α-quartz silicon dioxide, F–vacancy complex (F_{O}–Vac_{O}), most stable geometry for each charge state by DD-r²SCAN (remark: not checked against measurements) -> lowest principal value of the elastic dipole (positive if it expands the crystal) (charge -1, Fermi level at the valence band top) -10.4 eV, middle principal value of the elastic dipole (positive if it expands the crystal) (charge -1, Fermi level at the valence band top) -2.8 eV, highest principal value of the elastic dipole (positive if it expands the crystal) (charge -1, Fermi level at the valence band top) 4.0 eV
fluorite-type cobalt disilicide [Fm-3m], substitutional Zr impurity at the Co site (Zr_{Co}) by RPBE (remark: not checked against measurements) -> lowest principal value of the elastic dipole (positive if it expands the crystal) 6.3 eV, middle principal value of the elastic dipole (positive if it expands the crystal) 25.1 eV, highest principal value of the elastic dipole (positive if it expands the crystal) 25.1 eV
anatase titania [I4_1/amd], Zr interstitial (Zr_{i}), at the global minimum of its migration energy profile by DFT-PBEsol (remark: not checked against measurements) -> lowest principal value of the elastic dipole (positive if it expands the crystal) (charge +4, Fermi level at the valence band top) 25.8 eV, middle principal value of the elastic dipole (positive if it expands the crystal) (charge +4, Fermi level at the valence band top) 35.9 eV, highest principal value of the elastic dipole (positive if it expands the crystal) (charge +4, Fermi level at the valence band top) 37.6 eV
monoclinic ZrO2 [P21/c], Co on Zr's site, in its lowest form at each charge by DFT-HSE06 (remark: the supercell may bias an open shell's anisotropy; not checked against measurements) -> lowest principal value of the elastic dipole (positive if it expands the crystal) (charge 0) -7.2 eV, middle principal value of the elastic dipole (positive if it expands the crystal) (charge 0) -3.5 eV, highest principal value of the elastic dipole (positive if it expands the crystal) (charge 0) 1.7 eV
zinc blende SiGe, substitutional Ir impurity at the Si site (Ir_{Si}), atomically ordered alloy, global-minimum geometry for each charge state q by DFT-r2SCAN (remark: not checked against measurements) -> lowest principal value of the elastic dipole (positive if it expands the crystal) (charge 0) -2.8 eV, middle principal value of the elastic dipole (positive if it expands the crystal) (charge 0) -2.2 eV, highest principal value of the elastic dipole (positive if it expands the crystal) (charge 0) 5.0 eV
β-gallium(III) oxide [C2/m], substitutional Na impurity at the Ga site (Na_{Ga}), most stable geometry for each charge state by HSEsol (remark: not checked against measurements) -> lowest principal value of the elastic dipole (positive if it expands the crystal) (charge 0) 3.4 eV, middle principal value of the elastic dipole (positive if it expands the crystal) (charge 0) 12.0 eV, highest principal value of the elastic dipole (positive if it expands the crystal) (charge 0) 15.8 eV
monoclinic IGZO [P2/m], F–N complex (F_{O}–N_{O}), no cation disorder, lowest-energy defect geometry at each charge by DFT-HSE06 (remark: the supercell may bias an open shell's anisotropy; not checked against measurements) -> lowest principal value of the elastic dipole (positive if it expands the crystal) (charge +1, Fermi level at the valence band top) 3.8 eV, middle principal value of the elastic dipole (positive if it expands the crystal) (charge +1, Fermi level at the valence band top) 4.5 eV, highest principal value of the elastic dipole (positive if it expands the crystal) (charge +1, Fermi level at the valence band top) 10.4 eV
L12 scandium trialuminide, substitutional Cd impurity at the Al site (Cd_{Al}) by DFT-PBEsol (remark: not checked against measurements) -> lowest principal value of the elastic dipole (positive if it expands the crystal) 2.1 eV, middle principal value of the elastic dipole (positive if it expands the crystal) 3.2 eV, highest principal value of the elastic dipole (positive if it expands the crystal) 3.2 eV
α-aluminum oxide, substitutional Au impurity at the Al site (Au_{Al}), most stable geometry for each charge state by DD-r²SCAN (remark: the supercell may bias an open shell's anisotropy; not checked against measurements) -> lowest principal value of the elastic dipole (positive if it expands the crystal) (charge 0) 16.7 eV, middle principal value of the elastic dipole (positive if it expands the crystal) (charge 0) 19.4 eV, highest principal value of the elastic dipole (positive if it expands the crystal) (charge 0) 19.4 eV
4H-silicon carbide, Cl–O complex (Cl_{C}–O_{i}), most stable geometry for each charge state by DD-r²SCAN (remark: not checked against measurements) -> lowest principal value of the elastic dipole (positive if it expands the crystal) (charge 0) 22.4 eV, middle principal value of the elastic dipole (positive if it expands the crystal) (charge 0) 27.8 eV, highest principal value of the elastic dipole (positive if it expands the crystal) (charge 0) 32.8 eV
monoclinic HZO [Pc], substitutional Co impurity at the Hf site (Co_{Hf}), atomically ordered alloy, global-minimum geometry for each charge state q by DFT-r2SCAN (remark: the supercell may bias an open shell's anisotropy; not checked against measurements) -> lowest principal value of the elastic dipole (positive if it expands the crystal) (charge -2, Fermi level at the valence band top) -1.1 eV, middle principal value of the elastic dipole (positive if it expands the crystal) (charge -2, Fermi level at the valence band top) 5.1 eV, highest principal value of the elastic dipole (positive if it expands the crystal) (charge -2, Fermi level at the valence band top) 6.1 eV
beta-silicon nitride, B–H complex (B_{Si}–H_{i}), most stable geometry for each charge state by DD-r²SCAN (remark: the pair may not be bound; not checked against measurements) -> lowest principal value of the elastic dipole (positive if it expands the crystal) (charge -2, Fermi level at the valence band top) -8.3 eV, middle principal value of the elastic dipole (positive if it expands the crystal) (charge -2, Fermi level at the valence band top) -0.8 eV, highest principal value of the elastic dipole (positive if it expands the crystal) (charge -2, Fermi level at the valence band top) 6.6 eV
cubic boron nitride [F-43m], N-on-B antisite (N_{B}), most stable geometry for each charge state by DD-r²SCAN (remark: not checked against measurements) -> lowest principal value of the elastic dipole (positive if it expands the crystal) (charge +1, Fermi level at the valence band top) -4.3 eV, middle principal value of the elastic dipole (positive if it expands the crystal) (charge +1, Fermi level at the valence band top) -4.3 eV, highest principal value of the elastic dipole (positive if it expands the crystal) (charge +1, Fermi level at the valence band top) 18.8 eV
o-hafnia [Pca2_1], Fe interstitial (Fe_{i}), at the global minimum of its migration energy profile by DFT-r2SCAN (remark: a rival form or path lies close; the supercell may bias an open shell's anisotropy; not checked against measurements) -> lowest principal value of the elastic dipole (positive if it expands the crystal) (charge +3, Fermi level at the valence band top) 12.6 eV, middle principal value of the elastic dipole (positive if it expands the crystal) (charge +3, Fermi level at the valence band top) 16.4 eV, highest principal value of the elastic dipole (positive if it expands the crystal) (charge +3, Fermi level at the valence band top) 36.9 eV
rutile stannic oxide, O self-interstitial (O_{i}), most stable geometry for each charge state by DFT-HSE06 (remark: not checked against measurements) -> lowest principal value of the elastic dipole (positive if it expands the crystal) (charge +2, Fermi level at the valence band top) 6.6 eV, middle principal value of the elastic dipole (positive if it expands the crystal) (charge +2, Fermi level at the valence band top) 10.8 eV, highest principal value of the elastic dipole (positive if it expands the crystal) (charge +2, Fermi level at the valence band top) 13.8 eV
hexagonal gallium(III) nitride, F–F complex (F_{N}–F_{N}), most stable geometry for each charge state by DFT-r2SCAN (remark: the pair may not be bound; not checked against measurements) -> lowest principal value of the elastic dipole (positive if it expands the crystal) (charge +4, Fermi level at the valence band top) 10.8 eV, middle principal value of the elastic dipole (positive if it expands the crystal) (charge +4, Fermi level at the valence band top) 24.6 eV, highest principal value of the elastic dipole (positive if it expands the crystal) (charge +4, Fermi level at the valence band top) 26.2 eV
rutile germania [P4_2/mnm], Al–H complex (Al_{Ge}–H_{i}), most stable geometry for each charge state by DFT-HSE06 (remark: not checked against measurements) -> lowest principal value of the elastic dipole (positive if it expands the crystal) (charge 0) -0.4 eV, middle principal value of the elastic dipole (positive if it expands the crystal) (charge 0) 1.5 eV, highest principal value of the elastic dipole (positive if it expands the crystal) (charge 0) 7.4 eV
CuAu-I ordered InGaAs2, arsenic–indium divacancy (Vac_{As}–Vac_{In}), atomically ordered alloy, global-minimum geometry for each charge state q by DD-r²SCAN (remark: not checked against measurements) -> lowest principal value of the elastic dipole (positive if it expands the crystal) (charge +1, Fermi level at the valence band top) -3.0 eV, middle principal value of the elastic dipole (positive if it expands the crystal) (charge +1, Fermi level at the valence band top) -2.7 eV, highest principal value of the elastic dipole (positive if it expands the crystal) (charge +1, Fermi level at the valence band top) -0.4 eV
B20 cobalt monosilicide [P2_13], substitutional Cd impurity at the Co site (Cd_{Co}) by DFT-r2SCAN (remark: not checked against measurements) -> lowest principal value of the elastic dipole (positive if it expands the crystal) 16.9 eV, middle principal value of the elastic dipole (positive if it expands the crystal) 16.9 eV, highest principal value of the elastic dipole (positive if it expands the crystal) 22.0 eV
zinc blende gallium(III) arsenide [F-43m], W interstitial (W_{i}), most stable geometry for each charge state by DFT-r2SCAN -> lowest principal value of the elastic dipole (positive if it expands the crystal) (charge +2, Fermi level at the valence band top) 5.1 eV, middle principal value of the elastic dipole (positive if it expands the crystal) (charge +2, Fermi level at the valence band top) 6.6 eV, highest principal value of the elastic dipole (positive if it expands the crystal) (charge +2, Fermi level at the valence band top) 6.6 eV
diamond-cubic germanium, Mg on a lattice site (Mg_{Ge}), most stable geometry for each charge state by DFT-HSE06 -> lowest principal value of the elastic dipole (positive if it expands the crystal) (charge -1, Fermi level at the valence band top) 0.7 eV, middle principal value of the elastic dipole (positive if it expands the crystal) (charge -1, Fermi level at the valence band top) 7.3 eV, highest principal value of the elastic dipole (positive if it expands the crystal) (charge -1, Fermi level at the valence band top) 7.3 eV
wurtzite ZnO [P63mc], interstitial Hf, in the lowest form on its migration path by DFT-r2SCAN (remark: not checked against measurements) -> lowest principal value of the elastic dipole (positive if it expands the crystal) (charge +4, Fermi level at the valence band top) 22.5 eV, middle principal value of the elastic dipole (positive if it expands the crystal) (charge +4, Fermi level at the valence band top) 31.7 eV, highest principal value of the elastic dipole (positive if it expands the crystal) (charge +4, Fermi level at the valence band top) 33.9 eV
hcp cobalt [P6_3/mmc], Ru on a lattice site (Ru_{Co}) by DFT-PBEsol (remark: the same calculation in RPBE missed its lab check) -> lowest principal value of the elastic dipole (positive if it expands the crystal) 4.2 eV, middle principal value of the elastic dipole (positive if it expands the crystal) 5.3 eV, highest principal value of the elastic dipole (positive if it expands the crystal) 5.3 eV
diamond cubic silicon [Fd-3m], vacancy–H complex (Vac_{Si}–H_{i}), most stable geometry for each charge state by DFT-r2SCAN -> lowest principal value of the elastic dipole (positive if it expands the crystal) (charge 0) -16.5 eV, middle principal value of the elastic dipole (positive if it expands the crystal) (charge 0) -1.6 eV, highest principal value of the elastic dipole (positive if it expands the crystal) (charge 0) 3.5 eV